Crystal; Case; Theory; Remark; Result
adsorbed SiClI2 on the Si-terminated (011) facet of PtSi (axes chosen so that b < a < c); -; optB88-vdW//rev-vdW-DF2; "the same calculation in rev-vdW-DF2 missed its lab check; a bond is so stretched that an adsorbate may be little more than its pieces"; formation energy with HCl(g), SiH4(g), HI(g) and H2(g) as reference species -3.82 eV
CuO[MeC(NMe)2] on the Cu(111) surface; Me-amd: N,N'-dimethylacetamidinate; rev-vdW-DF2; this method missed its lab check; E_f [Cu(s)/CH4(g)/NH3(g)/H2O(g)/H2(g) references] 4.62 eV
Co(CO)2* on Co/Si-terminated CoSi2(110); -; RPBE//rev-vdW-DF2; "the same calculation in rev-vdW-DF2 missed its lab check; some starts fell apart, so it may be short-lived"; E_f (vs. Co(s), CH4(g), H2O(g), H2(g)) 2.95 eV
cyclo[CH2CH2CH2CH2CH2CH] adsorbed on Mo/N-terminated β-Mo2N(001); -; rev-vdW-DF2; this method missed its lab check; formation energy relative to CH4(g) and H2(g) 3.48 eV
Cl on O's site in amorphous In-Ga-Zn oxide (In:Ga:Zn = 1:3:6); at an O site originally bonded to Ga at 1.83 Å, Zn at 2.04 Å, In at 2.13 Å, Fermi level at the conduction band minimum, against ½Cl2 and ½O2; r2SCAN meta-GGA; "a learned potential made the glass; not checked against measurements; one site in one model; in a larger cell the conduction band may take its electrons"; formation energy in charge state -1 2.43 eV
O vacancy near the interface of amorphous Al2O3 on the (001) surface of bixbyite In2O3; 0.1 Å into the amorphous Al2O3 from interface 1, at a site bonded to 2 Al + 2 In, Fermi level at the VBM of bixbyite In2O3, against O2 molecules; r2SCAN meta-GGA; "one site in one model; includes a wider rearrangement of the stack; not converged with the cell's size; not checked against measurements"; "defect formation energy in charge state +1 2.50 eV; defect formation energy in charge state 0 4.35 eV"
AlH2(N(CH3)3) adsorbed on Pt(111); -; optB88-vdW//rev-vdW-DF2; "the same calculation in rev-vdW-DF2 missed its lab check; a pose with a barely broken bond is lower; some starts fell apart, so it may be short-lived"; E_f (vs. Al(s), CH4(g), NH3(g), H2(g)) 2.00 eV
nitrogen substituting for oxygen in amorphous indium gallium oxide with In:Ga = 3:1; at an O site originally bonded to Ga at 1.93 Å, Ga at 1.93 Å, In at 2.13 Å, Fermi level at the conduction band minimum, against ½N2 and ½O2; HISS; "a learned potential made the glass; not checked against measurements, and a related check on crystals missed; a single hole may be bound too weakly; one site in one model"; formation energy in charge state 0 4.59 eV